At the RPBE level, diffusive transport of hydrogen along the Al(111)/TiN(111) coincidence interface (TiN terminated by Ti) (matched at 13:12 surface cells, rotated by 16.1°, TiN strained by -1.7% and -1.7%) (remark: the same calculation in r2SCAN missed its lab check; an idealized interface) shows a relative stability of substitutional H (energy above the lowest-energy H state there) of 0.52 eV and an interstitial H energy relative to the most stable H site there of 0.00 eV.

According to transition-state theory on RPBE with r2SCAN+rVV10's prefactor, a single Ta adatom on Cu(110) under 3% of biaxial tension (remark: not checked against measurements; the adatom is metastable, as it's lower once it enters or rearranges the surface; the prefactor is assumed, and may be tenfold off; only a scale, as the barrier is under 3 kT) has a site-exchange rate per path with a top-layer atom, 25 °C of 1.1e+11 s⁻¹, a site-exchange rate per path with a top-layer atom, 100 °C of 2e+11 s⁻¹, a site-exchange rate per path with a top-layer atom, 250 °C of 3.9e+11 s⁻¹ and a site-exchange rate per path with a top-layer atom, 400 °C of 5.6e+11 s⁻¹.